| compound | space group | theory | remark | formation energy from the elements [eV/atom] |
|---|---|---|---|---|
| Sc2TaPt3 | Immm | DFT-r2SCAN | - | -1.07 |
| orthorhombic InZrF5 | Imm2 | DFT-r2SCAN | - | -3.33 |
| rhombohedral Al3BAs4 | R3m | rev-vdW-DF2 | doubtful: it includes the strain energy of another functional's geometry | -0.22 |
| CaPb2SnTe4 | P2/m | DFT-r2SCAN | - | -0.79 |
| In3AlPN3 | P3m1 | DFT-HSE06 | doubtful: it includes the strain energy of another functional's geometry | -0.16 |
| hexagonal SrPtAl | P-62m | PET-OMAD-S (machine-learned potential) | - | -0.75 |
| cubic LuZn2In | Fm-3m | DFT-HSE06 | - | -0.24 |
| Sc3Mn2Zn | P4/mmm | MACE-MPA-0 (machine-learned potential) | - | -0.11 |
| NbRh2Cu | P4/mmm | OFR2 | - | -0.39 |
| SnGe3O8 | P2/m | DFT-PBEsol | - | -1.71 |
| trigonal Ca3NbSn2O9 | P-3m1 | DFT-HSE06 | - | -2.28 |
| tetragonal LaYRu2Si2 | P4mm | r²SCAN+SOC | - | -0.86 |
| orthorhombic YIn2Ga2N5 | Imm2 | DFT-HSE06 | - | -0.40 |
| Rb2LaScS4 | P2/m | mBEEF | - | -2.02 |
| trigonal TaNbN | P-3m1 | OFR2 | - | -0.96 |
| trigonal Zr2O | P-31m | SevenNet-0 (machine-learned potential) | - | -1.76 |
| monoclinic ordered PbS0.25Se0.25Te0.5 | Pm | DFT-r2SCAN | doubtful: it includes the strain energy of another functional's geometry | -0.55 |
| TiMoN | P31m | revTPSS | doubtful: it includes the strain energy of another functional's geometry | -0.96 |
| CsKNaAu3Bi2 | R3m | r²SCAN+SOC | - | -0.39 |
| stannite Cu2ZnSiTe4 | - | SOGGA | - | -0.11 |
| TaPd2In | P4/mmm | DFT-r2SCAN | - | -0.37 |
| tetragonal TaZnGe2 | P4/nmm | DFT-r2SCAN | - | 0.01 |
| orthorhombic Zn2Al2O5 | Ima2 | SevenNet-l3i5 (machine-learned potential) | - | -2.20 |
| cubic TlRbSe | F-43m | SevenNet-0 (machine-learned potential) | - | -0.77 |
| Pb2CdSnSe4 | R-3m | AM05 | doubtful: it includes the strain energy of another functional's geometry | -0.53 |
| orthorhombic AuGe2SiP4 | Fmm2 | SevenNet-0 (machine-learned potential) | - | -0.12 |
| orthorhombic ordered GaP0.25As0.5Sb0.25 | Amm2 | DFT (LDA) | - | -0.27 |
| hexagonal ScTa5 | P-62m | DFT-PBEsol | - | 0.31 |
| Mg4S3Te | Cm | PET-OMat-S (machine-learned potential) | - | -1.25 |
| rhombohedral Na2AuF | R-3m | r²SCAN-L | - | -1.47 |
| cubic ZnCo2Ga | Fm-3m | DFT-r2SCAN | - | -0.07 |
| tetragonal YAgNiGe2 | I-4m2 | DFT-HSE06 | doubtful: it includes the strain energy of another functional's geometry | -0.50 |